Relaxed structures from a DFT study of interstitial H at the Al core of the 30° Shockley partial in AlAs (F-43m)

They can include metastable forms and reference structures, such as a clean host or a free molecule. Learned potentials proposed many of the starting structures, and made any amorphous part.

The defect in the perfect supercell (Al288As288H, net moment 1 μB), relaxed in r2SCAN:
577
Lattice="20.8685 -19.675 0 20.8685 19.675 0 0 0 16.0646" pbc="T T T"
As 20.869 -17.212 0.002
Al 23.187 -16.393 0.002
As 16.231 -13.933 0.002
As 23.188 -13.934 0.002
Al 18.55 -13.114 0.002
Al 25.506 -13.114 0.002
As 11.593 -10.654 0.002
As 18.55 -10.655 0.002
As 25.507 -10.655 0.002
Al 13.912 -9.835 0.002
Al 20.868 -9.835 0.002
Al 27.826 -9.835 0.002
As 13.912 -7.376 0.002
As 20.868 -7.376 0.002
As 27.824 -7.376 0.002
Al 9.274 -6.556 0.002
Al 16.23 -6.557 0.002
Al 23.187 -6.556 0.002
Al 30.142 -6.554 0.001
As 9.274 -4.097 0.002
As 16.231 -4.098 0.002
As 23.187 -4.097 0.002
As 30.143 -4.095 0.001
As 37.099 -4.095 0.002
Al 4.637 -3.276 0.002
Al 11.593 -3.278 0.002
Al 18.55 -3.279 0.002
Al 25.505 -3.277 0.002
Al 32.461 -3.274 0.001
As 4.637 -0.817 0.002
As 11.593 -0.819 0.002
As 18.55 -0.82 0.003
As 25.505 -0.817 0.002
As 32.461 -0.815 0.001
As 39.418 -0.816 0.002
Al 0 0.003 0.002
Al 6.956 0.003 0.002
Al 13.912 -0.001 0.003
Al 20.869 0.001 0.003
Al 27.824 0.003 0.002
Al 34.78 0.004 0.002
As 6.957 2.463 0.002
As 13.912 2.458 0.003
As 20.868 2.46 0.004
As 27.824 2.462 0.003
As 34.78 2.463 0.002
Al 9.276 3.284 0.003
Al 16.233 3.272 0.005
Al 23.187 3.281 0.003
Al 30.142 3.283 0.002
Al 37.099 3.282 0.002
As 9.279 5.745 0.003
As 16.237 5.732 0.012
As 23.187 5.74 0.004
As 30.142 5.742 0.002
Al 18.559 6.548 0.005
Al 11.596 6.574 0.006
Al 25.506 6.561 0.003
Al 32.461 6.561 0.002
As 11.63 9.033 0.002
As 18.572 9.002 0.017
As 25.505 9.02 0.003
Al 20.881 9.837 0.004
Al 27.824 9.84 0.002
As 20.867 12.298 0
As 27.824 12.299 0.002
Al 23.186 13.119 0.002
As 23.187 15.578 0.002
Al 18.548 16.4 0.002
Al 19.709 -16.393 2.01
As 19.709 -13.934 2.01
As 26.666 -13.934 2.01
Al 15.071 -13.114 2.01
Al 22.028 -13.114 2.01
As 15.071 -10.655 2.01
As 22.028 -10.655 2.01
As 28.99 -10.654 2.008
Al 10.433 -9.835 2.01
Al 17.39 -9.836 2.01
Al 24.347 -9.835 2.01
As 10.433 -7.376 2.01
As 17.39 -7.376 2.01
As 24.346 -7.376 2.01
As 31.3 -7.376 2.009
Al 12.752 -6.557 2.01
Al 19.709 -6.557 2.01
Al 26.665 -6.556 2.01
Al 33.615 -6.552 2.01
As 5.796 -4.096 2.01
As 12.752 -4.098 2.01
As 19.709 -4.098 2.011
As 26.665 -4.096 2.01
As 33.62 -4.093 2.01
Al 8.114 -3.277 2.01
Al 15.071 -3.279 2.011
Al 22.027 -3.277 2.01
Al 28.983 -3.276 2.01
Al 35.94 -3.275 2.008
As 1.159 -0.818 2.01
As 8.114 -0.818 2.01
As 15.071 -0.82 2.011
As 22.028 -0.818 2.011
As 28.983 -0.817 2.01
As 35.939 -0.815 2.01
Al 3.477 0.002 2.01
Al 10.433 0.001 2.01
Al 17.391 -0.002 2.012
Al 24.346 0.002 2.011
Al 31.302 0.004 2.01
Al 38.258 0.003 2.01
As 3.478 2.462 2.01
As 10.433 2.46 2.011
As 17.392 2.457 2.014
As 24.346 2.462 2.011
As 31.302 2.463 2.01
As 38.258 2.463 2.01
Al 5.797 3.282 2.01
Al 12.751 3.278 2.011
Al 19.711 3.277 2.014
Al 26.665 3.282 2.011
Al 33.621 3.283 2.01
As 12.75 5.737 2.011
As 19.711 5.736 2.018
As 26.665 5.741 2.011
As 33.621 5.742 2.01
Al 8.116 6.562 2.01
Al 15.068 6.551 2.018
Al 22.029 6.56 2.013
Al 28.983 6.561 2.011
As 15.074 9.005 2.025
As 22.031 9.019 2.016
As 28.983 9.021 2.011
Al 10.444 9.839 2.001
Al 17.389 9.833 2.006
Al 24.348 9.84 2.013
As 17.387 12.294 2.002
As 24.346 12.299 2.01
Al 19.705 13.117 2.008
Al 26.664 13.119 2.01
As 19.708 15.577 2.009
Al 22.026 16.397 2.01
As 20.868 -17.213 4.018
Al 23.187 -16.394 4.018
As 16.231 -13.933 4.018
As 23.187 -13.934 4.018
Al 18.549 -13.114 4.018
Al 25.506 -13.114 4.018
As 11.593 -10.654 4.019
As 18.549 -10.655 4.018
As 25.507 -10.655 4.017
Al 13.912 -9.835 4.019
Al 20.868 -9.836 4.018
Al 27.827 -9.835 4.015
As 13.912 -7.376 4.018
As 20.868 -7.376 4.018
As 27.823 -7.376 4.018
Al 9.274 -6.556 4.018
Al 16.231 -6.557 4.019
Al 23.187 -6.556 4.018
Al 30.142 -6.556 4.017
As 9.274 -4.097 4.018
As 16.231 -4.098 4.019
As 23.187 -4.097 4.019
As 30.143 -4.096 4.017
As 37.098 -4.098 4.016
Al 4.636 -3.277 4.018
Al 11.593 -3.278 4.019
Al 18.55 -3.279 4.019
Al 25.505 -3.276 4.018
Al 32.461 -3.274 4.017
As 4.637 -0.818 4.018
As 11.593 -0.818 4.019
As 18.55 -0.82 4.02
As 25.505 -0.817 4.019
As 32.461 -0.815 4.018
As 39.417 -0.818 4.017
Al -0.001 0.002 4.018
Al 6.955 0.002 4.018
Al 13.912 0.001 4.019
Al 20.869 0.001 4.02
Al 27.824 0.003 4.018
Al 34.78 0.004 4.018
As 6.956 2.461 4.018
As 13.912 2.46 4.019
As 20.869 2.459 4.022
As 27.824 2.463 4.019
As 34.78 2.463 4.018
Al 9.274 3.281 4.019
Al 16.232 3.278 4.021
Al 23.187 3.281 4.02
Al 30.142 3.283 4.018
Al 37.099 3.282 4.018
As 9.274 5.741 4.018
As 16.234 5.736 4.022
As 23.187 5.74 4.021
As 30.142 5.742 4.019
Al 11.593 6.56 4.019
Al 18.551 6.563 4.023
Al 25.506 6.561 4.02
Al 32.461 6.561 4.019
As 11.59 9.019 4.017
As 18.549 9.021 4.023
As 25.507 9.02 4.021
Al 13.908 9.838 4.02
Al 20.867 9.839 4.022
Al 27.825 9.84 4.019
As 13.911 12.298 4.013
As 20.867 12.299 4.016
As 27.824 12.3 4.018
Al 16.232 13.116 4.011
Al 23.185 13.119 4.018
As 23.186 15.578 4.018
Al 18.549 16.397 4.016
Al 19.709 -16.394 6.026
As 19.709 -13.934 6.026
As 26.665 -13.934 6.026
Al 15.071 -13.114 6.026
Al 22.028 -13.114 6.026
As 15.071 -10.655 6.026
As 22.028 -10.655 6.026
As 28.982 -10.655 6.026
Al 10.433 -9.835 6.027
Al 17.39 -9.836 6.026
Al 24.346 -9.835 6.025
Al 31.3 -9.834 6.024
As 10.434 -7.376 6.026
As 17.39 -7.376 6.026
As 24.346 -7.376 6.026
As 31.302 -7.375 6.024
Al 12.752 -6.556 6.026
Al 19.709 -6.557 6.026
Al 26.664 -6.556 6.026
Al 33.621 -6.555 6.021
As 5.796 -4.096 6.026
As 12.752 -4.097 6.026
As 19.709 -4.098 6.027
As 26.665 -4.096 6.026
As 33.62 -4.096 6.024
Al 8.114 -3.277 6.026
Al 15.071 -3.278 6.027
Al 22.028 -3.277 6.027
Al 28.983 -3.276 6.025
Al 35.94 -3.277 6.023
As 1.159 -0.817 6.026
As 8.115 -0.818 6.026
As 15.072 -0.819 6.027
As 22.028 -0.818 6.028
As 28.983 -0.816 6.026
As 35.94 -0.817 6.025
Al 3.477 0.002 6.026
Al 10.434 0.002 6.026
Al 17.39 0 6.027
Al 24.346 0.003 6.027
Al 31.301 0.004 6.025
Al 38.258 0.002 6.025
As 3.478 2.462 6.026
As 10.434 2.461 6.026
As 17.391 2.459 6.029
As 24.346 2.462 6.028
As 31.302 2.463 6.026
As 38.258 2.462 6.026
Al 5.796 3.281 6.026
Al 12.752 3.281 6.027
Al 19.709 3.282 6.029
Al 26.665 3.282 6.027
Al 33.621 3.283 6.026
As 12.753 5.74 6.027
As 19.709 5.741 6.031
As 26.665 5.741 6.028
As 33.621 5.742 6.026
Al 8.115 6.561 6.026
Al 15.072 6.559 6.028
Al 22.027 6.561 6.029
Al 28.983 6.562 6.027
As 15.073 9.019 6.024
As 22.027 9.02 6.03
As 28.983 9.021 6.028
Al 17.393 9.84 6.032
Al 24.346 9.84 6.029
As 17.389 12.299 6.022
As 24.345 12.299 6.026
Al 19.708 13.119 6.025
Al 26.664 13.119 6.026
As 19.708 15.578 6.025
Al 22.027 16.398 6.026
As 20.868 -17.213 8.034
Al 23.187 -16.394 8.034
As 16.231 -13.933 8.034
As 23.187 -13.934 8.034
Al 18.55 -13.114 8.034
Al 25.505 -13.114 8.034
As 11.593 -10.654 8.035
As 18.55 -10.655 8.034
As 25.503 -10.655 8.034
Al 13.912 -9.835 8.034
Al 20.869 -9.836 8.034
Al 27.821 -9.835 8.032
As 13.912 -7.376 8.034
As 20.868 -7.377 8.034
As 27.823 -7.375 8.033
Al 9.274 -6.556 8.034
Al 16.231 -6.557 8.034
Al 23.187 -6.557 8.034
Al 30.142 -6.554 8.031
As 9.274 -4.097 8.034
As 16.231 -4.098 8.035
As 23.187 -4.097 8.034
As 30.142 -4.095 8.033
As 37.098 -4.096 8.032
Al 4.636 -3.277 8.034
Al 11.593 -3.277 8.034
Al 18.55 -3.279 8.034
Al 25.506 -3.277 8.034
Al 32.46 -3.274 8.031
As 4.637 -0.817 8.034
As 11.593 -0.818 8.034
As 18.551 -0.82 8.034
As 25.506 -0.818 8.035
As 32.461 -0.815 8.033
As 39.417 -0.817 8.034
Al -0.001 0.003 8.034
Al 6.955 0.002 8.034
Al 13.912 0.001 8.035
Al 20.868 0.003 8.036
Al 27.824 0.003 8.034
Al 34.78 0.004 8.032
As 6.956 2.462 8.034
As 13.912 2.461 8.035
As 20.868 2.463 8.038
As 27.824 2.462 8.035
As 34.78 2.463 8.034
Al 9.274 3.281 8.034
Al 16.231 3.281 8.035
Al 23.187 3.282 8.036
Al 30.143 3.283 8.034
Al 37.099 3.282 8.034
As 9.274 5.741 8.034
As 16.231 5.74 8.036
As 23.186 5.742 8.038
As 30.143 5.742 8.035
Al 11.592 6.561 8.033
Al 18.55 6.563 8.039
Al 25.505 6.561 8.036
Al 32.462 6.561 8.035
As 11.592 9.021 8.033
As 18.548 9.022 8.045
As 25.503 9.021 8.038
Al 13.911 9.842 8.025
Al 20.867 9.839 8.039
Al 27.822 9.84 8.036
As 13.911 12.301 8.03
As 20.867 12.299 8.034
As 27.824 12.299 8.034
Al 16.231 13.12 8.029
Al 23.186 13.119 8.034
As 23.186 15.578 8.034
Al 18.549 16.399 8.033
Al 19.709 -16.393 10.042
As 19.709 -13.934 10.043
As 26.665 -13.934 10.043
Al 15.071 -13.114 10.042
Al 22.028 -13.114 10.043
As 15.072 -10.655 10.043
As 22.028 -10.655 10.043
As 28.978 -10.655 10.04
Al 10.434 -9.835 10.043
Al 17.39 -9.835 10.043
Al 24.347 -9.835 10.043
Al 31.293 -9.832 10.035
As 10.434 -7.376 10.043
As 17.39 -7.376 10.043
As 24.346 -7.376 10.042
As 31.301 -7.373 10.04
Al 12.752 -6.557 10.043
Al 19.709 -6.557 10.043
Al 26.664 -6.556 10.042
Al 33.618 -6.549 10.034
As 5.796 -4.097 10.042
As 12.752 -4.097 10.042
As 19.709 -4.098 10.043
As 26.665 -4.097 10.042
As 33.62 -4.091 10.039
Al 8.115 -3.277 10.042
Al 15.071 -3.278 10.043
Al 22.028 -3.278 10.042
Al 28.983 -3.276 10.041
Al 35.939 -3.272 10.039
As 1.159 -0.817 10.042
As 8.115 -0.818 10.042
As 15.072 -0.819 10.043
As 22.028 -0.818 10.043
As 28.983 -0.817 10.042
As 35.939 -0.814 10.04
Al 3.477 0.003 10.042
Al 10.433 0.001 10.043
Al 17.391 -0.002 10.042
Al 24.346 0.002 10.043
Al 31.302 0.004 10.041
Al 38.259 0.004 10.042
As 3.478 2.462 10.042
As 10.434 2.461 10.043
As 17.392 2.457 10.04
As 24.346 2.461 10.043
As 31.302 2.463 10.042
As 38.259 2.463 10.042
Al 5.796 3.281 10.042
Al 12.752 3.279 10.043
Al 19.709 3.285 10.046
Al 26.665 3.282 10.043
Al 33.621 3.283 10.042
As 12.752 5.739 10.041
As 26.665 5.741 10.043
As 33.621 5.742 10.043
Al 8.115 6.56 10.042
Al 15.069 6.559 10.043
Al 22.026 6.563 10.046
Al 28.983 6.561 10.043
As 15.076 9.02 10.028
As 28.983 9.02 10.043
Al 24.34 9.84 10.046
As 17.39 12.3 10.036
As 24.346 12.299 10.042
Al 19.709 13.12 10.042
Al 26.665 13.119 10.042
As 19.708 15.58 10.042
Al 22.027 16.399 10.042
As 19.706 5.746 10.05
As 22.019 9.022 10.051
Al 17.397 9.84 10.061
As 27.823 -7.375 12.05
Al 30.141 -6.555 12.048
As 30.142 -4.095 12.049
As 37.097 -4.088 12.047
Al 32.46 -3.273 12.048
As 32.461 -0.814 12.049
As 39.418 -0.815 12.05
Al 34.78 0.004 12.05
Al 16.234 3.271 12.048
As 16.238 5.73 12.043
Al 11.594 6.559 12.048
As 11.577 9.02 12.047
Al 13.88 9.863 11.995
As 13.91 12.313 12.046
As 20.87 12.299 12.048
Al 16.233 13.13 12.037
Al 23.188 13.119 12.05
Al 18.55 16.401 12.049
As 20.869 -17.212 12.05
Al 23.187 -16.393 12.051
As 16.231 -13.933 12.051
As 23.188 -13.934 12.051
Al 18.55 -13.114 12.051
Al 25.506 -13.114 12.051
As 11.593 -10.655 12.051
As 18.55 -10.655 12.051
As 25.507 -10.655 12.051
Al 13.912 -9.835 12.051
Al 20.869 -9.836 12.051
Al 27.827 -9.835 12.053
As 13.912 -7.376 12.05
As 20.868 -7.376 12.051
Al 9.274 -6.556 12.051
Al 16.231 -6.557 12.051
Al 23.187 -6.556 12.05
As 9.274 -4.097 12.05
As 16.231 -4.098 12.051
As 23.187 -4.097 12.051
Al 4.637 -3.277 12.05
Al 11.593 -3.278 12.05
Al 18.55 -3.279 12.051
Al 25.506 -3.277 12.05
As 4.637 -0.817 12.05
As 11.593 -0.819 12.051
As 18.55 -0.82 12.051
As 25.506 -0.817 12.051
Al 0 0.004 12.05
Al 6.955 0.002 12.05
Al 13.912 0 12.051
Al 20.869 0.001 12.051
Al 27.824 0.003 12.05
As 6.955 2.462 12.05
As 13.912 2.459 12.051
As 20.869 2.46 12.051
As 27.824 2.462 12.051
As 34.78 2.463 12.05
Al 9.274 3.281 12.05
Al 23.187 3.282 12.052
Al 30.143 3.283 12.05
Al 37.099 3.282 12.05
As 9.275 5.741 12.051
As 23.187 5.741 12.052
As 30.143 5.742 12.051
Al 18.55 6.577 12.059
Al 25.505 6.561 12.051
Al 32.462 6.561 12.051
As 18.522 9.037 12.096
As 25.506 9.02 12.051
Al 20.85 9.838 12.06
Al 27.824 9.84 12.05
As 27.824 12.299 12.05
As 23.187 15.579 12.05
As 15.021 8.959 13.987
As 17.396 12.327 14.043
Al 19.709 -16.393 14.059
As 19.709 -13.934 14.059
As 26.667 -13.933 14.059
Al 15.071 -13.114 14.059
Al 22.028 -13.114 14.059
As 15.071 -10.655 14.059
As 22.028 -10.655 14.059
As 28.989 -10.654 14.061
Al 10.434 -9.835 14.059
Al 17.39 -9.836 14.059
Al 24.347 -9.835 14.059
As 10.433 -7.376 14.059
As 17.39 -7.376 14.059
As 24.346 -7.376 14.058
As 31.298 -7.375 14.056
Al 12.752 -6.557 14.059
Al 19.709 -6.557 14.059
Al 26.665 -6.556 14.059
Al 33.611 -6.547 14.054
As 5.796 -4.097 14.059
As 12.752 -4.097 14.059
As 19.709 -4.098 14.059
As 26.665 -4.096 14.058
As 33.62 -4.09 14.055
Al 8.114 -3.278 14.059
Al 15.071 -3.279 14.059
Al 22.028 -3.277 14.059
Al 28.983 -3.276 14.058
Al 35.941 -3.274 14.06
As 1.16 -0.815 14.058
As 8.114 -0.819 14.059
As 15.071 -0.819 14.059
As 22.028 -0.818 14.059
As 28.983 -0.817 14.058
As 35.94 -0.815 14.058
Al 3.479 0.004 14.059
Al 10.432 -0.001 14.059
Al 17.391 -0.001 14.059
Al 24.346 0.002 14.059
Al 31.302 0.004 14.058
Al 38.258 0.004 14.059
As 3.479 2.463 14.059
As 10.43 2.458 14.059
As 17.391 2.458 14.059
As 24.346 2.462 14.06
As 31.302 2.463 14.059
As 38.259 2.463 14.058
Al 5.797 3.283 14.059
Al 12.748 3.271 14.06
Al 19.71 3.278 14.059
Al 26.665 3.282 14.059
Al 33.621 3.283 14.059
As 12.741 5.731 14.061
As 19.711 5.736 14.058
As 26.665 5.741 14.059
As 33.621 5.742 14.059
Al 15.072 6.493 14.059
Al 8.117 6.562 14.06
Al 22.029 6.56 14.061
Al 28.983 6.561 14.059
As 22.03 9.019 14.057
As 28.983 9.02 14.059
Al 10.441 9.841 14.071
Al 24.347 9.84 14.058
Al 17.342 9.871 14.139
As 24.346 12.299 14.059
Al 19.718 13.126 14.053
Al 26.664 13.119 14.059
As 19.711 15.584 14.058
Al 22.029 16.401 14.059
H 15.967 10.242 15.536
Al 13.982 9.861 16.06
As 13.901 12.318 16.061
Al 16.228 13.116 16.057
